Simulation summary

| Formula | Symmetry | Theory | Remark | Ge2SiN4–Ge2SnN4 mixing energy (Pm endmembers as reference) [meV per atom] |
|---|---|---|---|---|
| Ge4SnSiN8 | No. 6 | PBE+D3(BJ) | doubtful: it includes the strain energy of another functional's geometry | 28.39 |